Calculated properties

3C-SiC (F4̄3m) by PBE (remark: doubtful: it includes the strain energy of another functional's geometry) → structural energy difference relative to the P3m1 form -0.46 meV atom⁻¹
CdZnTe2 (I-42d) by LDA (remark: doubtful: it includes the strain energy of another functional's geometry) → structural energy difference relative to the P3m1 form -21.99 meV atom⁻¹
Li1 S2 Sb1 (I4₁/amd) by MACE-MPA-0 (machine-learned potential) → structural energy difference relative to the P3m1 form -89.36 meV atom⁻¹
ordered Mg₀.₇₅Zn₀.₂₅O (R3̄m) by rigid-ion Morse (force field) → structural energy difference relative to the P3m1 form -128.7 meV atom⁻¹
zinc-blende ZnS by PET-OMat-S (machine-learned potential) → structural energy difference relative to the P3m1 form -0.55 meV atom⁻¹
Cu1 In1 (R3̄m) by MACE-MPA-0 (machine-learned potential) → structural energy difference relative to the P3m1 form -26.79 meV atom⁻¹
CuAu-ordered In₀.₅Ga₀.₅Sb by PBE → structural energy difference relative to the P3m1 form -15.86 meV atom⁻¹
CuAu-I ordered In₀.₅Ga₀.₅As (P4̄m2) by PBE → structural energy difference relative to the P3m1 form -19.16 meV atom⁻¹
InAlN2 (I-42d) by LDA → structural energy difference relative to the P3m1 form -98.40 meV atom⁻¹
2H-CuAlO2 (P63/mmc) by PBEsol → structural energy difference relative to the P3m1 form -473.1 meV atom⁻¹